DFT results

cubic Ba2CaSeO6 (Fm-3m) / DFT-LDA / volume 13 Å³ per atom